Computed values

At the Stillinger-Weber (force field) level, zinc selenide (+3% [001] uniaxial strain) shows an energy relative to the unstrained cell of 3.845 meV/atom and a uniaxial stress, positive in tension of 1.841 GPa.